Calculated properties

Q: What does r2SCAN+rVV10 give for Al_Ge in Y5Ge3 (P63/mcm, no. 193) (1 in 12)?
A: The energy of substitution is 1.62 eV.

Task: estimate the r²SCAN result for Sr_Ba (site 2 of 2) in Ba3ScZr2O9 (P-3m1, no. 164) (1 in 6).
Answer: energy of substitution 0.25 eV

Task: estimate the optB88-vdW result for Pt_Ti in anatase titania (I41/amd, no. 141) (1 in 10) (remark: doubtful: it includes the strain energy of another functional's geometry).
Answer: energy of substitution 8.99 eV

Task: estimate the HSE result for In substituting for Zn (site 6 of 7) in CdZn7Te8 (Cm) (1 in 21) (remark: doubtful: it includes the strain energy of another functional's geometry).
Answer: energy of substitution 1.52 eV

Task: estimate the r²SCAN result for Fe substituting for Si in Mg2GeSiN4 (Pmn21) (1 in 4).
Answer: energy of substitution 4.52 eV

Q: What does r2SCAN+SOC give for P_N (next to 3 Ga and 1 In) in InGa3N3As (Cm, no. 8) (1 in 12) (remark: doubtful: it includes the strain energy of another functional's geometry)?
A: The energy of substitution is -0.23 eV.

Task: estimate the BEEF-vdW result for In_B (next to 2 C) in rhombohedral B13C2 (1 in 26) (remark: doubtful: it includes the strain energy of another functional's geometry).
Answer: energy of substitution 3.11 eV

Task: estimate the HSE result for Mn_Rh (12-fold site) in Rh3CuGa4 (C2/m, no. 12) (1 in 12).
Answer: energy of substitution 1.65 eV

Task: estimate the DFT-LDA result for Pb_Bi in Sc5SnBi4 (I4/m, no. 87) (1 in 12) (remark: doubtful: it includes the strain energy of another functional's geometry).
Answer: energy of substitution 1.00 eV

Q: What does SevenNet-0+D3(BJ) (machine-learned potential) give for Te_P (site 3 of 3) in In5GaP3As3 (Pmm2, no. 25) (1 in 6)?
A: The energy of substitution is 0.29 eV.

Q: What does GGA-PBEsol give for Pb_Mo in TiWMo2Co12 (P-6m2, no. 187) (1 in 6)?
A: The energy of substitution is 2.68 eV.

Task: estimate the r²SCAN result for Ag_Rh (next to 1 Co and 6 La) in La6Rh2CoPt (R3, no. 146) (1 in 8).
Answer: energy of substitution 1.59 eV

Task: estimate the HSE result for Br_S (site 6 of 7) in ordered W0.75Mo0.25S1.75Se0.25 (Pm, no. 6) (1 in 28) (remark: doubtful: it includes the strain energy of another functional's geometry).
Answer: energy of substitution 2.49 eV

Q: What does GGA-PBEsol give for Bi_In in Cu3Au-type Pt3In (1 in 8)?
A: The energy of substitution is 1.03 eV.

Q: What does HSE give for Ta_Hf (site 1 of 2) in Hf2InTe4 (P2/m, no. 10) (1 in 8) (remark: doubtful: it includes the strain energy of another functional's geometry)?
A: The energy of substitution is 1.88 eV.

Q: What does r2SCAN+rVV10 give for Ni_Au in Y2Rh3Au (R-3m, no. 166) (1 in 4)?
A: The energy of substitution is 0.17 eV.